Compound & Space group & System & Theory & Remark & E_form [eV] \\
\hline
AlIn2PAs2 & P3m1 & neutral In_{As} (site 2 of 4), 48-atom supercell, referenced to the pure elements & r2SCAN meta-GGA & doubtful & 2.93 \\
RuMo2Te4 & P1 & neutral Va_{Te} (site 3 of 8), 28-atom supercell, referenced to the pure elements & r2SCAN+D3(BJ) & - & 2.50 \\
Zr4PtCu & P4/mmm & neutral Pt-on-Zr antisite (14-fold site), 24-atom cell, from the pure elements & r2SCAN+SOC & doubtful: it includes the strain energy of another functional's geometry & -0.22 \\
WVNb2C3 & R3m & neutral Va_{Nb} (3-fold site), 28-atom supercell, referenced to the pure elements & r2SCAN meta-GGA & - & 3.20 \\
Bi5PtSr8 & I-4 & neutral Pt_{Bi} (site 1 of 2), 28-atom supercell, referenced to the pure elements & DFT (PBEsol) & - & 0.82 \\
Al3CoRh2 & P4/mmm & neutral Va_{Al} (14-fold site), 24-atom supercell, referenced to the pure elements & PET-OMat-S (machine-learned potential) & - & 2.84 \\
NiSb2 & Pa-3 & neutral B_{i}, supercell of 24 atoms, under nickel-rich conditions & DFT (PBEsol) & - & 1.66 \\
Al5Ga3P7As & R3m & neutral Va_{Ga} (site 2 of 3), 48-atom supercell, referenced to the pure elements & MACE-MPA-0 (machine-learned potential) & - & 3.30 \\
AlBa2SiP & P-1 & neutral Va_{Ba} (14-fold site), 30-atom supercell, referenced to the pure elements & DFT-LDA & doubtful: it includes the strain energy of another functional's geometry & 4.02 \\
TlRbS & C2/m & neutral Va_{Rb}, 36-atom supercell, referenced to the pure elements & HSE06 hybrid DFT & doubtful: it includes the strain energy of another functional's geometry & 2.62 \\
CuMn2InSe4 & I-42m & neutral O interstitial, 32-atom cell, from the pure elements & HSE06 hybrid DFT & doubtful: it includes the strain energy of another functional's geometry & 1.70 \\
GaCuSrSi2 & I-4m2 & neutral Va_{Ga}, 25-atom supercell, referenced to the pure elements & HSE06 hybrid DFT & doubtful: it includes the strain energy of another functional's geometry & 0.73 \\